First-principles data

HISS run on monoclinic Mg₆Pt₅Ag (P2/m) finished: calculated band gap = 0.00 eV
r2SCAN meta-GGA run on V7Pt (I4/mmm), (100) surface, 10.5 Å film finished: surface energy σ = 2.82 J/m2